DFT results

Within DFT (r2SCAN), MoZn2Ga (P4/mmm, no. 123) (remark: without LO-TO splitting) is found to have a highest-frequency Γ mode without LO–TO splitting of 247 cm⁻¹.
HfSn2Se6 (R-3, no. 148) (at 2 gigapascals) was studied in rVV10 (remark: without LO-TO splitting), where its highest-frequency Γ mode without LO–TO splitting equals 215 cm⁻¹.
Sr2InBiO6 (C2/m, no. 12) was studied in MACE-MPA-0 (machine-learned potential), where its Voigt–Reuss–Hill shear modulus equals 49.67 GPa, its modulus of elasticity (Hill average) equals 130.4 GPa, its Poisson's ratio (Voigt–Reuss–Hill average) equals 0.313, its longitudinal wave velocity of the polycrystalline aggregate equals 5.234 km s⁻¹, its shear sound speed (polycrystalline) equals 2.731 km s⁻¹ and its Debye temperature from elastic constants equals 370.2 K.
Within DFT (r2SCAN), Hg4Se3Te (R3m) (+1.2% biaxial strain in the (11-20) plane) (remark: without LO-TO splitting) is found to have a highest-frequency Γ mode without LO–TO splitting of 168 cm⁻¹.
Within GAM, InAg4Sn (C2/m, no. 12) (cell parameters taken from AuAg4Sn) is found to have a N(E) within ~0.2 eV of EF of 0.312 states/eV per atom.
gallium selenide (C2/m, no. 12) was studied in HSE06+D3(BJ), where its calculated direct band gap equals 2.318 eV. Measurements on GaSe (ε, P-6m2) find a smallest direct gap of 2.13 eV (single crystal, 4.2 K, magneto-optical absorption).
Within DFT (PBEsol), chalcopyrite zinc silicon phosphide (uniaxial strain ε = +0.8% along [100]) is found to have an atomic volume of 19 Å3/atom.
BaSr2NiS2O2 (P1, no. 1) was studied in DFT (r2SCAN), where its magnetic moment per atom equals 0.2 Bohr magnetons per atom.
Pt2CuAl (P4/mmm, no. 123) was studied in hybrid DFT (HSE06), where its N(E) within ~0.2 eV of EF equals 0.162 states/eV per atom and its average electron speed at the Fermi level equals 8.043 10⁵ m/s.
Within DFT (r2SCAN), Ga2Al3P5 (Imm2) is found to have a ρ_calc of 3.055 g/cm^3, a ⟨dNN⟩ of 2.364 Å, a cell parameter a of 3.866 Å, a b lattice parameter of 19.32 Å, a unit-cell edge length c of 5.461 Å and a ⟨d⟩ from the P site to its 4 NNs of 2.366 Å.
Within hybrid DFT (HSE06), Mn4Pd3Ni (P4/mmm) is found to have a calculated bandgap of 0.0 eV.
Cd2GeSe4 (I-42m, no. 121) was studied in hybrid DFT (HSE06), where its calculated bandgap equals 2.3 eV.
LaGeAl3 (I4mm, no. 107) was studied in DFT (LDA), where its N(E) within ~0.2 eV of EF equals 0.337 states/eV per atom.
Within DFT (r2SCAN), In2Ga3P3S3 (Pmm2, no. 25) is found to have an atomic volume of 23 Å3/atom.
Within DFT (PBEsol), KSnS3 (P-1) is found to have a static k value of 11.
Within DFT (PBEsol), NbPtTl (F-43m, no. 216) is found to have a lowest zone-centre optic mode frequency (negative when imaginary) of 149.1 cm⁻¹ and an optical anisotropy Δn (ne − no) of 0.000.